Computed values

Task: estimate the r²SCAN result for the hexagonal YMgZn(10-10) surface (P-62m, hexagonal) (YMgZn termination above Mg).
Answer: WF 3.5 eV

Q: What does r²SCAN give for the N_P–Te_P center in GaP (gallium phosphide) (remark: the host may rearrange around N_P–Te_P(-1))?
A: The metastable (0/−) acceptor level above the valence band is 1.54 eV.

Q: What does r²SCAN give for open-framework Si (Si24) (Cmcm)?
A: The formation energy from the elements is 0.1 eV atom⁻¹.

Task: estimate the r2SCAN with HSE06 band edges result for Sb on Ge's site in Be2SnGeAs4 (I-4) (in the growth that favours it most).
Answer: defect formation energy ΔHD,q (q = +1, EF = EV) 0.18 eV and defect formation energy ΔHD,q (q = 0, EF = EV) 1.17 eV

Task: estimate the r²SCAN result for the (100) surface of Cu2HgSiSe2S2 (C2) (ending in half a plane of Cu over Se).
Answer: outward displacement of the outermost Cu atoms relative to the slab centre -1.11 Å

Q: What does HSE give for C on N's site next to C on N's site in h-BN (P63/mmc)?
A: The binding energy Eb (positive = bound) for (C_N-C_N)^+ from C_N^0 + C_N^+ is 0.11 eV, the binding energy Eb (positive = bound) for (C_N-C_N)^0 from C_N^0 + C_N^0 is -0.15 eV, the binding energy Eb (positive = bound) for (C_N-C_N)^- from C_N^- + C_N^0 is 0.16 eV and the binding energy Eb (positive = bound) for (C_N-C_N)^2- from C_N^- + C_N^- is -1.23 eV.

Task: estimate the r2SCAN+rVV10 result for monoclinic Ta2NiS6 (C2/m, monoclinic).
Answer: nearest-neighbour Ni–S distance 2.18 Å and nearest-neighbour Ta–S distance 2.47 Å

Task: estimate the r²SCAN result for the orthorhombic VCoNiRh(010) surface (Pmmm, orthorhombic) (VCo termination above NiRh and, on the other side, NiRh termination above VCo).
Answer: surface energy averaged over both terminations 2.70 J/m2 and average of the principal surface stresses (mean of both faces, tension positive) 0.9 N/m

Task: estimate the r²SCAN result for B20 cobalt monogermanide.
Answer: magnetization M 0.0 μB per atom

Q: What does HSE give for the Ti_Hf–V_Hf center in polar orthorhombic hafnia (Pca21, orthorhombic) (remark: Ti_Hf–v_Hf(-4) may not be converged; Ti_Hf–v_Hf can rearrange into a lower defect)?
A: The spin magnetic moment in the -4 charge state is 0 μ_B.

Task: estimate the r2SCAN+rVV10 with HSE06 band edges result for the In_Ga defect in chalcopyrite-ordered In0.5Ga0.5As (at the chemical potential limit most favorable to the defect).
Answer: defect formation energy ΔHD,q (q = 0, EF = EV) 0.08 eV

Task: estimate the r²SCAN result for the monoclinic Li2CoSnS4(011) surface (Pc, monoclinic) (Li0.5S (out of LiS) termination above CoS, from the bulk band edges).
Answer: electron affinity (EA) 4.3 eV